We ran DFT (r2SCAN) on a L12 Ni3Fe(111) slab (8.1 Å film) (remark: doubtful: it includes the strain energy of another functional's geometry) and found that its specific surface energy is 2.23 J/m2.

We ran BLYP on the (100) surface of CoNiAl2 (space group Pmma) (4.0 Å film) and found that its density of electronic states g(E) within roughly 0.2 eV on either side of the Fermi level is 0.762 states/eV per atom.